Computed values

When the point defect Mg$_\text{Hf}$ in monoclinic HfO$_{2}$ (space group P2$_{1}$/c, #14) (net magnetization 2 μB (q = +2), 1 μB (q = +1)) is calculated with DD-r²SCAN (remark: the same atoms are lower as another defect; the host also self-traps holes; such values missed their lab check), the vertical valence-band-to-defect transition energy, initial charge +2 is 1.99 eV.
We ran HISS on the point defect Co$_\text{Zr}$ in monoclinic ZrO$_{2}$ (net magnetization 4 μB (q = +1), 5 μB (q = 0)) (remark: the same atoms are lower as another defect; the spin is unsure; the host also self-traps holes; such values missed their lab check) and found that its vertical valence-band-to-defect transition energy, initial charge +1 is 2.50 eV.